Formula, Symmetry, Case, Theory, Remark, Result
TiAu4, I4/m, "(1 0 1) surface plane, 6.7 Å film", SOGGA, -, WF 5.01 eV
CaPdAuAg, I-4m2, "(1 0 0) surface plane, 4.2 Å film", HISS, doubtful: it includes the strain energy of another functional's geometry, specific surface energy 0.79 J/m^2
In3NSb2, I-4m2, "neutral In vacancy (V_In) (next to 4 Sb), 30-atom cell", HISS, -, density of states within about 0.4 eV of the Fermi energy 0.162 states/eV per atom
MoP, I41md, "(1 1 0) surface plane, 7.9 Å film", PBEsol, -, density of states within about 0.2 eV of the Fermi energy 0.813 states/eV per atom
Cs3CdH5, I4/mcm, "Ba substituting for Cs (8-fold site), 1 in 24", HSE06, -, calculated largest spacing between adjacent energy levels near the Fermi level 3.452 eV; calculated E_LUMO − E_HOMO 0.000 eV
MgScPdNi, F-43m, "neutral Pd vacancy, 32-atom cell", PBEsol, -, density of states within about 0.4 eV of the Fermi energy 0.620 states/eV per atom
VFeP, Pnma, -, MS1, -, density of states within about 0.4 eV of the Fermi energy 0.543 states/eV per atom
Ca2Ir4ZnGe3, P-4m2, "neutral Ge-on-Ir antisite (site 2 of 3), 30-atom cell", r2SCAN, -, average outward relaxation of the first-neighbor shell around the defect 0.075 Å; maximum change in position of a host atom 0.076 Å
ZnAl2Se4, I-42m, "(1 0 1) surface plane, 4.9 Å film", PET-MAD-S 1.6 (machine-learned potential), -, specific surface energy 0.49 J/m^2
Sc5As2Se2, Cmce, "substitutional Y on the Sc site (Y_Sc) (next to 4 As and 2 Se), 1 in 20", PBEsol, -, energy of substitution 0.49 eV
Ge2SeTe, R3m, -, PBEsol, without LO-TO splitting, ω_max(Γ) 186 cm^-1
TiAu2, I4/mmm, "substitutional Rh on the Ti site (Rh_Ti), 1 in 9", r2SCAN, doubtful, M_tot per cell 4.511 Bohr magnetons
PbCO2Cl, C2/m, "substitutional B on the C site (B_C), 1 in 8", optB86b-vdW, doubtful: it includes the strain energy of another functional's geometry, energy of substitution -0.69 eV
Ti4CO5, C2/m, "(100) surface, 6.1 Å film", OFR2, doubtful, density of states within about 0.2 eV of the Fermi energy 0.404 states/eV per atom
Pd3Ge, Pnma, "(010) surface, 7.8 Å film", PBEsol, -, density of states within about 0.2 eV of the Fermi energy 0.534 states/eV per atom
FePt4, I4/m, "(1 1 0) surface plane, 13.0 Å film", r2SCAN, -, mean distance to the closest neighbouring atom 2.655 Å; slab thickness between the outermost nuclei 11.76 Å; shortest interatomic distance d_min 2.576 Å